{"compound": "TiSe", "space_group": "P63/mmc", "system": "+0.5% uniaxial strain along [0001]", "method": "PET-OMAD-S (machine-learned potential)", "remark": "without LO-TO splitting", "highest Γ-point phonon frequency [1/cm]": 281}
{"compound": "Zr8Pt2AgAu", "space_group": "I4/mmm", "system": "-0.8% biaxial strain in the (100) plane", "method": "DFT-r2SCAN", "electronic DOS in a window of about ±0.4 eV centered on the Fermi energy [states/eV per atom]": 0.590, "elastic strain energy [meV per atom]": 1.392, "average of the two in-plane principal stresses (tension taken as positive) [GPa]": -1.376}
{"compound": "Ge2S3Te", "space_group": "P3m1", "method": "DFT-HSE06", "remark": "doubtful: it includes the strain energy of another functional's geometry", "formation energy per atom [eV/atom]": -0.1}
{"compound": "CdMnCr4Se8", "space_group": "F-43m", "method": "DFT-r2SCAN", "calculated density [g/cm^3]": 5.405, "nearest-neighbor distance averaged over all atoms [Å]": 2.540, "cell length a [Å]": 10.74, "average distance from the Cd site to its 4 nearest neighbors [Å]": 2.594}
{"compound": "IrRh", "space_group": "P-6m2", "method": "HISS", "calculated VBM–CBM gap [eV]": 0.0}
{"compound": "BeZnSnSiAs4", "space_group": "I-4", "method": "DFT-PBEsol", "me* [m_0]": 0.27}
{"compound": "Pt7In", "space_group": "Fm-3m", "method": "DFT-r2SCAN", "room-temperature resistivity [μΩ cm]": 16}
{"compound": "Fe3Mo3Pt2 intermetallic", "space_group": "R32", "method": "DFT-PBEsol", "bulk modulus B0 [GPa]": 228}
{"compound": "lutetium tantalum oxide (LuTaO4)", "space_group": "P2/c", "system": "+2.4% uniaxial strain along [010], other dimensions held", "method": "DFT-HSE06", "lowest ω_opt(Γ) (< 0 if imaginary) [1/cm]": 91.39}
{"compound": "TeAsCl", "space_group": "P6_3mc", "system": "+2.4% uniaxial strain along [1-100]", "method": "PET-MAD-S 1.6+D3(BJ) (machine-learned potential)", "lowest ω_opt(Γ) (< 0 if imaginary) [1/cm]": 27.10}
{"compound": "Ga3BP4", "space_group": "P-4m2", "system": "+1.5% biaxial strain in the (001) plane", "method": "DFT-HSE06", "calculated direct gap Eg,dir [eV]": 1.373, "elastic strain energy [meV per atom]": 4.485, "average of the two in-plane principal stresses (tension taken as positive) [GPa]": 2.615}
{"compound": "Zr3Ti3Ge2Sb", "space_group": "P-62m", "method": "DFT-r2SCAN", "lowest ω_opt(Γ) (< 0 if imaginary) [1/cm]": 107.6}
{"compound": "Ba2AgO2Br", "space_group": "R-3m", "method": "r2SCANh", "calculated VBM–CBM gap [eV]": 3.8}
{"compound": "Co4N", "space_group": "Pm-3m", "system": "-1.5% biaxial strain in the (111) plane", "method": "SevenNet-0 (machine-learned potential)", "elastic strain energy [meV per atom]": 4.483, "average of the two in-plane principal stresses (tension taken as positive) [GPa]": -4.770}
{"compound": "Sr2MnSeO6", "space_group": "I4/m", "method": "PET-OMat-S (machine-learned potential)", "remark": "not the ground state", "elastic stiffness constant C11 [GPa]": 205.1, "elastic stiffness constant C12 [GPa]": 61.09, "elastic stiffness constant C13 [GPa]": 79.28, "elastic stiffness constant C33 [GPa]": 183.6, "elastic stiffness constant C44 [GPa]": -36.59}
{"compound": "Cs2SCl6", "space_group": "Fm-3m", "method": "DFT-PBEsol", "mh* (harmonic average over directions) [m_0]": 2.438, "Hill-averaged shear modulus GH [GPa]": 6.60, "Young's modulus (Voigt–Reuss–Hill average) [GPa]": 16.71, "elastic stiffness constant C11 [GPa]": 18.87, "elastic stiffness constant C12 [GPa]": 8.38}
{"compound": "Nb3V2Cr intermetallic", "space_group": "Cmmm", "method": "r2SCAN-L", "electronic DOS in a window of about ±0.4 eV centered on the Fermi energy [states/eV per atom]": 1.442}
{"compound": "HfGeSe4", "space_group": "I4_1/a", "method": "SCAN+rVV10", "electronic DOS in a window of about ±0.4 eV centered on the Fermi energy [states/eV per atom]": 0.239}
{"compound": "CuTaAl6 intermetallic", "space_group": "P4/mmm", "method": "EAM (force field)", "average volume per atom [Å³ per atom]": 16}
{"compound": "wolframite-type MgMoO4", "space_group": "P2/c", "system": "-1.2% biaxial strain in the (001) plane", "method": "r2SCAN+rVV10", "elastic strain energy [meV per atom]": 2.607, "average of the two in-plane principal stresses (tension taken as positive) [GPa]": -3.271}
{"compound": "ZnTaF6", "space_group": "P312", "method": "DFT-PBEsol", "remark": "doubtful: a missing or small moment may come from starting with too little spin, or none", "calculated VBM–CBM gap [eV]": 0.0}
{"compound": "MgZnCuInS4", "space_group": "I-4", "method": "DFT-PBEsol", "bulk modulus B0 [GPa]": 71}
{"compound": "InSnTe3", "space_group": "P-31m", "method": "r2SCAN+D3(BJ)", "formation energy per atom [eV/atom]": -0.3}
{"compound": "indium aluminum gallium oxide (In2AlGaO6)", "space_group": "Cm", "method": "AK13", "me* [m_0]": 0.37}
{"compound": "LiNCO", "space_group": "Cmcm", "method": "evGW0@PBEsol", "calculated direct gap Eg,dir [eV]": 8.284}
{"compound": "L1₂-ordered Pt3Ag", "system": "-0.8% uniaxial strain along [001]", "method": "DFT-HSE06", "mean Fermi velocity ⟨vF⟩ [10⁵ m/s]": 5.518, "elastic strain energy [meV per atom]": 0.319, "σ (uniaxial, tension positive) [GPa]": -0.775}
{"compound": "TaAl intermetallic", "space_group": "I4_1/amd", "method": "optB88-vdW", "electronic DOS in a window of about ±0.2 eV centered on the Fermi energy [states/eV per atom]": 0.588, "mean Fermi velocity ⟨vF⟩ [10⁵ m/s]": 4.816}
{"compound": "mercury lead chloride (HgPbCl6)", "space_group": "R-3", "method": "AM05", "me* [m_0]": 0.41}
{"compound": "BAl3SbAs3", "space_group": "P3m1", "method": "DFT-r2SCAN", "lowest ω_opt(Γ) (< 0 if imaginary) [1/cm]": 51.32}
{"compound": "KCl3", "space_group": "R-3m", "method": "PET-OMAD-S (machine-learned potential)", "average volume per atom [Å³ per atom]": 38}
{"compound": "zirconium titanium carbide (ZrTi4C5)", "space_group": "I4/m", "system": "on the lattice of TaTi4C5", "method": "MS-PBEl", "electronic DOS in a window of about ±0.2 eV centered on the Fermi energy [states/eV per atom]": 0.130}
{"compound": "MgYPdCu intermetallic", "space_group": "F-43m", "method": "DFT-PBEsol", "bulk modulus B0 [GPa]": 87}